pristine monoclinic HfO2(001), C atom (bonded to 2 O and C, and to O of the surface) of intact adsorbed acetic acid, adsorption density 0.95 nm⁻²; r2SCAN ΔSCF on r2SCAN+rVV10 geometries (remark: not checked against measurements; the surface is metastable, as it has a lower form; at best metastable, as a reacted form is lower; a bond of the surface opens); C 1s CLS vs. the C site with 2 O and one C as bonded neighbors in gas-phase AcOH -0.09 eV; C 1s BE shift due to initial-state effects (ref. C bound to 2 O and C in AcOH vapour) 1.96 eV; C 1s BE shift due to final-state effects (ref. C bound to 2 O and C in AcOH vapour) -2.05 eV